First-principles data

The barium–magnesium complex (Ba(Hf)–Mg(Hf)) in monoclinic HfO2 was studied in r2SCAN meta-GGA (remark: the host may rearrange around Ba_Hf–Mg_Hf(0)), where its metastable acceptor ionization energy (-1/0) equals 0.51 eV.